Simulation summary

formula, space group, theory, result, experimental value
CoNbBr6, C2, r2SCAN+U+rVV10, calculated smallest valence-to-conduction band separation at the same k-point 0.45 eV, -
Ti(PO4)Cl, P4/nmm, r2SCAN+rVV10, calculated smallest valence-to-conduction band separation at the same k-point 3.07 eV, -
Li4SiO4, P-43n, PBE0, calculated smallest valence-to-conduction band separation at the same k-point 8.33 eV; crystal density 2.49 g/cm3, Li4SiO4 (P21/m): density 2.39 g/cm³ (298 K)
NiSe4S2Br2, P-1, HSE06, calculated smallest valence-to-conduction band separation at the same k-point 1.91 eV, -
α-SnPbF4, P4/nmm, HSE06, calculated smallest valence-to-conduction band separation at the same k-point 4.37 eV, "SnPbF4 (fluorite, Fm-3m): band gap 3.5 eV (quenched to room temperature)"
Co2NaO4, Pmm2, r2SCAN+U, calculated smallest valence-to-conduction band separation at the same k-point 1.36 eV, -
CuLuSe2, P-421m, r2SCAN, calculated smallest valence-to-conduction band separation at the same k-point 1.35 eV, -
MnNa2H2O, Cc, r2SCAN, calculated smallest valence-to-conduction band separation at the same k-point 2.16 eV, -